Simulation summary

| compound | case | method | remark | result |
|---|---|---|---|---|
| orthorhombic HfO₂(100) film on an amorphous Al₂O₃ substrate | Hf atom (bonded to 7 O at 2.04 to 2.26 Å; 6.4 Å into the orthorhombic HfO2 from the interface) in a stack | r2SCAN ΔSCF on HSE06 geometries | atoms' shifts narrowly missed their lab check; one small model of the interface; the frozen core made Hf's shifts 21% too large in test molecules | core-level Hf 4f binding-energy shift (relative to the mean line inside the orthorhombic HfO2) -0.10 eV |
| gas-phase dissociative ionization e⁻ + Ge(NHMe)(NEtMe) → Ge(NEtMe)⁺ + NHMe + 2 e⁻ | - | B2GP-PLYP-D3(BJ)//ωB97X-D3(BJ) | not checked against measurements | thermochemical threshold energy at 0 K 9.51 eV |